{"compound": "zinc at the Σ5 (001) twist grain boundary in body-centered cubic molybdenum", "system": "most stable site, one solute atom per 0.99 nm²", "method": "DFT (r2SCAN)", "shortest Zn-Mo distance from the solute [Å]": 2.56, "q_Bader of the Zn solute [e]": -0.34, "Voronoi volume VV of solute Zn [Å^3]": 15.6}
{"compound": "fluorinated m-HfO₂(1̄11) at a coverage of 18.3 F atoms nm⁻²", "system": "O atom (bonded to C, and to Hf of the surface; accepting an H bond from O) of intact adsorbed hexafluoroacetylacetone (enol), coverage 0.76 per nm²", "method": "r2SCAN ΔSCF on r2SCAN+rVV10 geometries", "remark": "its lab check passed, but had no case like this; the surface is metastable, as it has a lower form; a bond of the surface opens", "EB(O 1s) (adsorbate-free surface E_vac = 0, calibrated to one experimental line) [eV]": 539.10, "binding energy offset of the oxygen 1s photoemission peak from the substrate's own peak [eV]": 1.26, "initial-state contribution to the O 1s core-level shift relative to the substrate peak [eV]": 0.58, "final-state relaxation term in BE(O 1s) − BE(substrate O 1s) [eV]": 0.68}
{"compound": "SiO₂", "space_group": "P3₁21", "system": "α-quartz structure, in tension along [2-1-13], other stresses relaxed", "method": "DFT (r2SCAN)", "remark": "the indices depend on the axes' setting, which may be turned 180° about c from the usual one", "lowest phonon frequency (of the zone-centre optical modes, negative if imaginary, at 30% tensile strain) [THz]": 4.32}
{"compound": "free-standing pristine monolayer 1H-MoS2, at 4% biaxial tension", "method": "r2SCAN+rVV10", "absolute HOMO level on the vacuum scale [eV]": -5.91, "E_LUMO vs. vacuum [eV]": -5.02}
{"compound": "gas-phase reaction Pb(OMe)2 → PbH(OMe) + HCHO", "method": "PBE0-D3(BJ)", "remark": "not checked against measurements", "molar enthalpy of reaction, Δ_rH_m, at 298 K [kJ/mol]": 152.9, "reaction entropy at 298 K and 1 bar [J/(mol K)]": 146}
{"compound": "half-Heusler MgNiSb", "space_group": "F-43m", "method": "DFT (r2SCAN)", "remark": "not checked against measurements", "squared Drude plasma energy [eV²]": 34.7}
{"compound": "gaseous Rh(OH)", "system": "name: hydroxorhodium", "method": "ωB97M-V without VV10//ωB97X-D3(BJ)", "remark": "not checked against measurements", "mean static electronic polarizability volume α′ [Å^3]": 5.57}
{"compound": "WAlB MAB phase", "system": "r2SCAN structure, axes c < a < b", "method": "r2SCAN + Boltzmann transport with a constant mean free path", "remark": "this method missed its lab check; a component's sign depends on the scattering that is assumed; so anisotropic that a polycrystal's value can lie far from the mean", "295 K ordinary Hall coeff. (low field, B along a, − for electrons, + for holes) [×10⁻¹⁰ m³/C]": -12.3, "ordinary RH at 295 K (H ∥ b, low-field limit, negative if electron-like) [×10⁻¹⁰ m³/C]": -5.94, "low-field ordinary RH (295 K, H ∥ c) [×10⁻¹⁰ m³/C]": -8.60, "direction-averaged ordinary low-field Hall coefficient RH at 295 K (negative for electrons) [×10⁻¹⁰ m³/C]": -8.95}
{"compound": "tetragonal (P42/nmc) Hf0.5Zr0.5O2 with La on 6.25% of the cation sites, Ga on 6.25% of the cation sites and compensating vacancies on 3.12% of the O sites", "system": "stress-free, one quasi-random Hf14Zr14La2Ga2O62 cell", "method": "r2SCAN+rVV10", "remark": "the tetragonal cell is distorted, and is tetragonal only on average; the cell is held, and may deform if free", "effective polar vibrational mode frequency [cm-1]": 234}
{"compound": "the gas-phase reaction [InBr]2 → 2 InBr", "method": "CCSD(T)//PBE0-D3(BJ)", "ΔH_diss at 298 K [kJ/mol]": 84.5}
{"compound": "an interstitial O2 molecule in amorphous In-Zn oxide (In:Zn = 1:1)", "system": "at a site beside a void where it rests at charge 0 as a triplet O2 molecule, with O bonded to Zn at 2.39 Å, and O bonded to Zn at 2.46 Å", "method": "HISS", "remark": "a learned potential made the glass; not checked against measurements, and a related check on crystals missed; one site in one model; includes a lasting rearrangement of the glass", "trap depth Ec − Et (2−/0) [eV]": 0.82, "trap depth Ec − Et (2−/1−) [eV]": 0.51}
{"compound": "an isolated pair of neutral V and Mn atoms", "system": "lowest electronic state found, relative to the separate atoms", "method": "scalar-relativistic r2SCAN", "remark": "not checked against measurements", "interaction energy at a separation of 0.2 Å [eV]": 10696.4, "interaction energy at a separation of 0.25 Å [eV]": 6557.5, "interaction energy at a separation of 0.3 Å [eV]": 4193.6, "interaction energy at a separation of 0.35 Å [eV]": 2811.3, "interaction energy at a separation of 0.4 Å [eV]": 1973.5, "interaction energy at a separation of 0.45 Å [eV]": 1438.5}
{"compound": "amorphous Si3N4 with 4.3 NH2 and 4.3 NH per nm²", "system": "HfCl4 adsorbed on a full inhibitor layer of pivalic acid (bound by tBuCOOH + NH2* → C5H9O2* + NH3; 3.4 per nm²), 1.16 nm² cell", "method": "transition-state theory on optB88-vdW//r2SCAN+rVV10", "remark": "not checked against measurements; one patch of a glass that a learned potential made; the slab has a lower form; with estimated vibrations", "decadic logarithm of the molecular desorption rate constant in s⁻¹ at 150 °C": 11.8, "decadic logarithm of the molecular desorption rate constant in s⁻¹ at 250 °C": 12.7}
{"compound": "C", "space_group": "Fd-3m", "system": "Al on C's site, charge +1, 2 unpaired electrons, no free-carrier scattering, 1e20 defects/cm³", "method": "PBEsol (partly with r2SCAN force constants) + T-matrix and Boltzmann transport", "remark": "the same calculation in r2SCAN missed its lab check on dopants that give free carriers; leaves out scattering by the defect's spin or reorientation; rough, as its spin state depends on the k-points", "LTC at 300 K with a 20 nm boundary MFP [W m⁻¹ K⁻¹]": 61.4, "LTC at 300 K with a 100 nm boundary MFP [W m⁻¹ K⁻¹]": 157, "LTC at 300 K with a 1000 nm boundary MFP [W m⁻¹ K⁻¹]": 309}
{"compound": "gas-phase reaction TiCp2H2 → TiCp2H + H", "method": "CCSD(T)//PBE0-D3(BJ)", "remark": "not checked against measurements", "enthalpy of bond dissociation at 298 K [kJ/mol]": 238.7}
{"compound": "Si(OH)₃-NHBH₂ dissolved in water", "system": "before any attack on the bond shown by the dash", "method": "B3LYP-D4/C-PCM", "Si-N bond distance (bond to the leaving group) [Å]": 1.727}
{"compound": "bare Co(0001)", "system": "surface Co atom (bonded to 9 Co, and to C of the adsorbate; 0.1 Å above the adsorbate-free surface's top heavy atom; one of 2 alike) beside reacted CoCp2 (split into C10H8Co (on Co) and 2 × H (on Co)), coverage 1.19 per nm²", "method": "r2SCAN on r2SCAN+rVV10 geometries", "remark": "other products may be lower", "ground-state Bader charge of Co [e]": 0.10, "final-state partial charge on Co from Bader analysis, including the charge of the core hole [e]": -0.03, "on-site spin magnetic moment μs of Co (ground state, no core hole) [μB]": 1.64, "Co local magnetic moment (spin part, with core hole) [μB]": 0.37}
{"compound": "monoclinic ZrO₂", "system": "vacancy–fluorine defect pair (V_Zr–F_O), charge -3, on the O site with 3 Zr at 2.05 to 2.16 Å, atom: F with 2 Zr at 2.08 to 2.18 Å and 2 O at 2.52 to 2.69 Å, part of the defect", "method": "PBEsol ΔSCF on r2SCAN geometries", "remark": "such values missed their lab check, which had only other elements", "F 1s binding energy minus that of fluorine substituting for oxygen in charge state +1 [eV]": -1.76}
{"compound": "amorphous InGaZnO₄", "system": "O atom (bonded to 2 In and 1 Zn; 3.44 Å from the defect) at interstitial H (charge -1; as H on metal; nearest metals In at 1.7 Å, Ga at 2.4 Å, In at 2.6 Å, In at 3.1 Å and In at 3.2 Å)", "method": "HSE06 on r2SCAN geometries", "remark": "such values missed their lab check; a learned potential made the glass; usually not the lowest form at this charge", "nuclear quadrupole coupling constant C_Q of ¹⁷O [MHz]": 3.72}
{"compound": "gas-phase dissociative electron attachment e⁻ + PH2(NEt2) → PH(NEt2)⁻ + H", "method": "CCSD(T)//ωB97X-D3(BJ)", "remark": "not checked against measurements", "thermodynamic threshold energy at 0 K [eV]": 2.32}
{"compound": "TiCl₄ adsorbed on the clean anatase TiO₂(101) surface", "system": "coverage 0.86 per nm², intact", "method": "r2SCAN+rVV10", "remark": "not checked against measurements", "E_ads (negative for stable adsorption) [eV]": -1.78}
{"compound": "L12 TiRh₃", "system": "r2SCAN structure", "method": "r2SCAN+SOC + Boltzmann transport with a constant mean free path", "remark": "not checked against measurements", "orbital MR (B ⊥ I, Bλ = 100 T nm, three-axis average) [%]": 0.37, "orbital MR (B ⊥ I, Bλ = 1000 T nm, three-axis average) [%]": 18, "three-axis-averaged longitudinal orbital magnetoresistance at Bλ = 100 T·nm [%]": 0.11, "three-axis-averaged longitudinal orbital magnetoresistance at Bλ = 1000 T·nm [%]": 3.7}
{"compound": "SiHCl₃ on clean RuAl(110)", "system": "coverage 1.00 per nm², intact", "method": "r2SCAN+rVV10", "remark": "at best metastable, as a reacted form is lower in r2SCAN+rVV10", "Bader net charge on the adsorbed molecule or its fragments [e]": -0.04, "work function shift upon adsorption [eV]": -0.60}
{"compound": "thermal ALD of Ir on Ir(111) from Ir(C2H4)2(acac), then H2", "system": "doses: 10 Pa for 2 s then 100 Pa for 10 s, with 5 s purges, acac: acetylacetonate", "method": "a mean-field microkinetic model on r2SCAN+rVV10//rev-vdW-DF2 (worse than guessing on published processes)", "remark": "this model missed its lab check; the model has no sink for the precursor's carbon, so any that stays limits growth", "bottom of the ALD process temperature window, scan of 50–400 °C [°C]": 175}
{"compound": "otherwise H-covered Ge(110)", "system": "reaction Si3H8(g) → SiH(SiH3)2* + H* (dissociative adsorption) at two bonded surface atoms (bare Ge and bare Ge), 1.36 nm² cell", "method": "transition-state theory on HSE06-D3(BJ)//r2SCAN+rVV10 with a ωB97M-V cluster correction", "remark": "r2SCAN+rVV10 missed its lab check on barriers", "log10(rate/s⁻¹) per free site from the gas at 1 Torr, 300 °C": -1.9, "log10(rate/s⁻¹) per free site from the gas at 1 Torr, 400 °C": -1.5, "log10(rate/s⁻¹) per free site from the gas at 1 Torr, 500 °C": -1.3, "log10 k_ads→TS (k in s⁻¹) at 300 °C": 4.5, "log10 k_ads→TS (k in s⁻¹) at 400 °C": 5.6, "log10 k_ads→TS (k in s⁻¹) at 500 °C": 6.4}
{"compound": "Li⁺ + I + 2e⁻ channel of gas-phase LiI electron ionization", "method": "PBE0-D3(BJ)//ωB97X-D3(BJ)", "remark": "not checked against measurements", "thermodynamic threshold energy at 0 K [eV]": 8.97}
{"compound": "gas-phase dissociation ZnEt(OiPr)⁺ → ZnEt + OiPr⁺ (rearranged)", "method": "ωB97M-V//ωB97X-D3(BJ)", "remark": "not checked against measurements", "energy of dissociation at 0 K [eV]": 0.58}
{"compound": "Pca2₁ Hf₀.₅Zr₀.₅O₂ with Sc on 3.12% and Ta on 3.12% of the cation sites", "system": "stress-free, one quasi-random Hf15Zr15ScTaO64 cell, single domain, axis 1 the long one and 3 along the polarization as counted from fluorite", "method": "DFT-PBEsol", "remark": "not checked against measurements", "C44 [GPa]": 86, "C55 [GPa]": 88, "C66 [GPa]": 127}
{"compound": "Pca2₁ HfO₂ with 6.25% La on cation sites and 3.12% F on anion sites", "system": "stress-free, one quasi-random Hf30La2O62F2 cell", "method": "DFT (LDA)", "remark": "not checked against measurements", "calculated electronic band gap (counting any defect levels) [eV]": 4.26}
{"compound": "Mo at the [0001]-tilt Σ7 (213̄0) symmetric grain boundary in hcp Ru", "system": "substituting for Ru, 1.64 solute atoms per nm²", "method": "r2SCAN + Landauer transport", "remark": "this method missed its lab check on pure metals' clean boundaries; may not be converged", "additional specific resistance due to the solute [fΩ m²]": 0.034, "area-specific resistance [fΩ m²]": 0.610, "mean electron reflection probability [%]": 47.2, "Landauer G/A [×10¹⁵ S/m²]": 0.7743}
{"compound": "single Au atom on freestanding 1T-HfS₂ monolayer with two S vacancies at nearest sites on opposite faces", "method": "r2SCAN+rVV10", "remark": "this method missed its lab check", "−ΔE_ads at the most stable site, relative to the free atom [eV]": 4.64, "transition-state energy for penetration relative to the free atom [eV]": -3.23, "energy at the most stable site relative to bulk Au [eV]": -0.83, "energy change on moving one Au atom from the bulk to the transition state for crossing the sheet [eV]": 0.59, "energy of the lowest-energy site referenced to the adatom on the pristine sheet [eV]": -3.41, "transition-state energy for passing through the sheet, relative to an adatom on the pristine sheet [eV]": -1.99}
{"compound": "IrAl", "space_group": "Pm3̄m", "system": "hydrogen interstitial defect (Hᵢ), most stable site, H next to 2 Ir and 4 Al, H taken from H2 gas", "method": "DFT (r2SCAN)", "remark": "not checked against measurements; the real crystal is probably full of vacancies, unlike this ideal one", "dissolution energy neglecting zero-point vibrations [eV]": 1.71, "solution energy E_sol including zero-point energy [eV]": 1.77}